- SrPdTe (space group P6_3/mmc), neutral missing palladium atom (V_Pd), 24-atom cell: GGA-PBEsol calculated gap between the highest occupied and lowest unoccupied levels 0.042 eV
- stannite-type CZGeSe, gallium dopant on a zinc site (Ga_Zn), 1 in 4: DFT-LDA calculated gap between the highest occupied and lowest unoccupied levels 0.000 eV
- Ga4Al3N5P2 (space group Cm), Hg substituting for Ga (site 3 of 4), 1 in 8: optB86b-vdW calculated gap between the highest occupied and lowest unoccupied levels 0.000 eV
- InAl4BAs6 (space group P3m1), tin dopant on an indium site (Sn_In), 1 in 4: GGA-PBEsol calculated gap between the highest occupied and lowest unoccupied levels 0.000 eV
- InGa5Al2As8 (space group R3m), Pb substituting for Al (site 1 of 2), 1 in 6: GGA-PBEsol (remark: doubtful: it relaxed to a cell whose proportions differ from the given one's by over 8%) calculated gap between the highest occupied and lowest unoccupied levels 0.000 eV
- In5GaP4Sb2 (space group P3m1): GGA-PBEsol calculated gap between the highest occupied and lowest unoccupied levels 0.000 eV
- Ag2HgGeS4 (space group I-42m), selenium dopant on a sulfur site (Se_S), 1 in 16: DFT-LDA calculated gap between the highest occupied and lowest unoccupied levels 0.024 eV
- vanadium(IV) oxyfluoride (space group Cc), aluminum dopant on a vanadium site (Al_V), 1 in 8: HSE calculated gap between the highest occupied and lowest unoccupied levels 2.348 eV, net spin magnetisation per cell 6 μB, largest on-site spin moment 0.816 μB
- Ga9NAs8 (space group P31m), neutral missing gallium atom (V_Ga) (site 3 of 4), 36-atom cell: HSE calculated gap between the highest occupied and lowest unoccupied levels 0.000 eV
- Pb2Cd2SnSe5 (space group C2/m), neutral missing cadmium atom (V_Cd), 30-atom cell: DFT-LDA calculated gap between the highest occupied and lowest unoccupied levels 0.000 eV
- ordered PtS1.6Se0.4 (space group P-3m1), antimony dopant on a sulfur site (Sb_S) (site 1 of 4), 1 in 24: r2SCAN+D3(BJ) calculated gap between the highest occupied and lowest unoccupied levels 0.000 eV
- Bi3Te2Se (space group P-3m1), antimony dopant on a bismuth site (Sb_Bi) (site 2 of 3), 1 in 18: DFT-LDA calculated gap between the highest occupied and lowest unoccupied levels 0.000 eV
- Al3B2P3As2 (space group R3m), neutral arsenic on the aluminum site (As_Al) (next to 3 As and 1 P), 70-atom cell: GGA-PBEsol calculated gap between the highest occupied and lowest unoccupied levels 0.281 eV
- Cu4Hg2Sn2Te7I (space group P1), close pair: HSE calculated gap between the highest occupied and lowest unoccupied levels 0.066 eV
- vanadium(IV) selenide, 2D slab: GGA-PBEsol calculated gap between the highest occupied and lowest unoccupied levels 0.100 eV
- Cd4Hg2S3Te3 (space group P1), neutral tellurium on the cadmium site (Te_Cd) (site 2 of 4), 24-atom cell: r²SCAN calculated gap between the highest occupied and lowest unoccupied levels 0.000 eV, calculated width of the largest electronic gap close to EF 0.201 eV